{"compound": "clean Mo(110) surface", "system": "surface Mo atom (bonded to 10 Mo, and to W and Cl of the adsorbate; level with the adsorbate-free surface's top heavy atom; one of 3 alike) beside the adsorbed product of the step WCl4* → WCl3* + Cl* (earlier: WCl5 dissociates at its bond to Cl), areal coverage of 0.89 per square nanometer", "method": "PBEsol ΔSCF on r2SCAN+rVV10 geometries", "remark": "its lab check passed, but had no case like this; the product may have lower forms", "Mo 3d5/2 binding energy (referenced to the Fermi level, calibrated to one measured line) [eV]": 227.64, "ΔBE(Mo 3d5/2) vs. the substrate peak [eV]": -0.26}